compound & system & theory & remark & cation Bader charge averaged over cation layer 1 on both sides (layer 1 = outermost) [e] & cation Bader charge averaged over cation layer 2 on both sides (layer 1 = outermost) [e] \\
\hline
a free-standing (112) film of 4 cation layers cut from tetragonal (P42/nmc) ZrO2 & indexed on a 3.6 × 3.6 × 5.2 Å cell, bare & r²SCAN+rVV10 & not checked against measurements; the film left that phase as it relaxed, and what it became depends on the search & 2.60 & 2.63 \\